[PBEsol ΔSCF on r2SCAN+rVV10 geometries] hydroxylated monoclinic HfO2(-111) surface (2.3 terminal OH/nm², 2.3 bridging OH/nm²), O atom (in C12H27HfO3; bonded to C and Hf) of the adsorbed product of the step O-H* + Hf(OtBu)4 → O-Hf(OtBu)3* + tBuOH, coverage 0.76 per nm² (remark: its lab check passed, but had no case like this; the product may have lower forms): core-level O 1s binding energy (from the vacuum level of the adsorbate-free surface, calibrated to one measured line) = 536.31 eV, core-level O 1s binding-energy shift (relative to the substrate's own line) = 0.96 eV
[r2SCAN ΔSCF on r2SCAN+rVV10 geometries] (101) face of alpha-cristobalite SiO2 carrying 4.9 hydroxyls per square nanometre as single silanols, surface O atom (bonded to H and Si, and to Hf of the adsorbate; level with the adsorbate-free surface's top heavy atom) beside the adsorbed product of the step Hf-O-H* + HfCl4 → Hf-O-HfCl3* + HCl (earlier: HfCl4 binds at O-H and loses Cl as HCl, then H2O replaces the grafted group's Cl with OH, releasing HCl (three times)), coverage 0.61 per nm² (remark: its lab check passed, but had no case like this; the product may have lower forms): core-level O 1s binding energy (from the vacuum level of the adsorbate-free surface, calibrated to one measured line) = 539.83 eV, core-level O 1s binding-energy shift (relative to the substrate's own line) = 1.86 eV, initial-state part of the O 1s shift (relative to the substrate's own line) = 1.72 eV, final-state (screening) part of the O 1s shift (relative to the substrate's own line) = 0.14 eV
[HSE06 ΔSCF on r2SCAN+rVV10 geometries] (0001)-oriented α-Al2O3 with its surface hydroxylated to 15.3 bridging OH per nm², O atom (in C10H14IrO4; bonded to C and Ir; O-C 1.28 Å, O-Ir 1.99 Å; one of 2 alike) of the adsorbed product of the step O-H* + Ir(acac)3 → O-Ir(acac)2* + Hacac, coverage 0.73 per nm² (remark: its lab check passed, but had no case like this; the product may have lower forms): core-level O 1s binding energy (from the vacuum level of the adsorbate-free surface, calibrated to one measured line) = 536.39 eV, core-level O 1s binding-energy shift (relative to the substrate's own line) = 2.23 eV
[PBEsol ΔSCF on r2SCAN+rVV10 geometries] Ru(0001) surface with a 1/4 ML p(2×2) oxygen adlayer in hcp hollow sites, surface O atom (bonded to 3 Ru, and to Si of the adsorbate; 0.2 Å above the adsorbate-free surface's top heavy atom) beside reacted SiH(NMe2)3 (split into C6H18N3Si (on O) and H (on Ru)), coverage 0.99 per nm² (remark: its lab check passed, but had no case like this; other products may be lower): core-level O 1s binding energy (from the Fermi level, calibrated to one measured line) = 531.54 eV
[HSE06 ΔSCF on r2SCAN+rVV10 geometries] amorphous InGaZnO4 surface at a coverage of 6.9 OH per nm², surface O atom (bonded to H and Ga, and to Hf of the adsorbate; 0.7 Å below the adsorbate-free surface's top heavy atom) beside intact adsorbed HfCl4, coverage 0.86 per nm² (remark: its lab check passed, but had no case like this; one small patch, and a learned potential made the glass; the surface is metastable, as it has a lower form; a bond of the surface opens): core-level O 1s binding energy (from the vacuum level of the adsorbate-free surface, calibrated to one measured line) = 536.85 eV, core-level O 1s binding-energy shift (relative to the substrate's own line) = 2.31 eV
[LAK ΔSCF on r2SCAN geometries] MIM structure with a monoclinic HfO2(010) dielectric, TiN(001) electrodes and 7.5 × 10¹⁴ cm⁻² of excess O, O atom (bonded to 1 Ti at 1.93 Å and 2 Hf at 2.04 to 2.08 Å; 2.1 Å into the monoclinic HfO2(010) from the electrode's outer plane) in a stack (remark: atoms' shifts narrowly missed their lab check; one small model of the interface; the oxide's binding energies are probably too high): core-level O 1s binding energy (from the Fermi level, calibrated to one measured line) = 529.91 eV
[HSE06 ΔSCF on r2SCAN+rVV10 geometries] gaseous formic acid (HCOOH), O atom (bonded to C), isolated molecule: core-level O 1s binding energy (from the vacuum level, calibrated to one measured line) = 538.87 eV, core-level O 1s binding-energy shift (relative to O bonded to 2 H in gaseous H2O) = -1.03 eV
[HSE06 ΔSCF on r2SCAN+rVV10 geometries] 4H-SiC(0001), with one OH on each top Si atom, surface O atom (bonded to H and Si, and to B of the adsorbate; donating an H bond to O; level with the adsorbate-free surface's top heavy atom) beside intact adsorbed BF3, coverage 1.02 per nm² (remark: its lab check passed, but had no case like this; an idealized termination): core-level O 1s binding energy (from the vacuum level of the adsorbate-free surface, calibrated to one measured line) = 537.92 eV
[r2SCAN ΔSCF on r2SCAN+rVV10 geometries] hydroxyl-covered MgO(111) bearing 13.1 bridge-bonded OH per nm²: core-level O 1s binding energy (interior line, about 3 Å deep, from the vacuum level, calibrated to one measured line) = 532.23 eV
[HSE06 ΔSCF on r2SCAN+rVV10 geometries] (0001)-oriented wurtzite-phase ZnO, surface-hydroxylated to 5.6 bridging OH groups/nm² (remark: the slab has an unscreened polarization field): core-level O 1s binding energy (interior line, about 5 Å deep, from the vacuum level, calibrated to one measured line) = 533.11 eV